Calculated properties

PET-OMAD-S (machine-learned potential) run on Mg-Cu-Ag compound Mg3Cu3Ag2 in #21 finished: formation energy from the elements = -0.06 eV per atom
rev-vdW-DF2 run on HfSnS2Se2 in #6 finished: formation energy from the elements = -0.93 eV per atom
PBE+D3(BJ) run on Bi2CdS4 (bismuth cadmium sulfide) in #122 (remark: doubtful: it includes the strain energy of another functional's geometry) finished: formation energy from the elements = -0.49 eV per atom
DFT (PBE) run on ordered MoAs0.5P0.5 in #31 finished: formation energy from the elements = -0.41 eV per atom
PW91 run on Ga5AlN6 (gallium aluminum nitride) in #157 (remark: doubtful: it includes the strain energy of another functional's geometry) finished: formation energy from the elements = -0.79 eV per atom
PET-MAD-S 1.6 (machine-learned potential) run on ordered W0.5Mo0.5Te2 in #8, ultrathin sheet, 1 layer (remark: doubtful: it includes the strain energy of another functional's geometry) finished: formation energy from the elements = -0.18 eV per atom
DFT (PBEsol) run on ordered Cd0.25Hg0.75Te in #215 finished: formation energy from the elements = -0.20 eV per atom
MACE-MPA-0+D3(BJ) (machine-learned potential) run on ordered Hf0.5Ti0.5AsBr in #6, ultrathin sheet, 1 layer finished: formation energy from the elements = -0.77 eV per atom